Computed values

According to DFT-HSE06, a zirconium-site vacancy in monoclinic zirconium(IV) oxide (No. 14) (charge -1, spin 1/2, about C1 symmetry, nucleus: Zr with 7 O at 2.06 to 2.28 Å, 5.8 Å from the atom with the most spin) (remark: the state is in doubt; the isotropic part lacks core polarization) has a ⁹¹Zr dipolar hyperfine term T (A∥ = a_iso + 2T) of -0.11 MHz.